Calculated properties

| crystal | space group | functional | result |
|---|---|---|---|
| hexagonal GaMo2Ti2C3(10-12) | No. 194 | DFT (r2SCAN) | work function 3.86 eV |
| orthorhombic ordered Mg0.8Zn0.2O | No. 63 | hybrid DFT (HSE06) | calculated band gap 4.58 eV |
| Mg2InPSe2 | Imm2 | r2SCAN+rVV10 | volume 26.1 Å³/atom |
| cubic Sn3PtCa24O32 | No. 221 | r2SCANh | formation energy -2.92 eV/atom |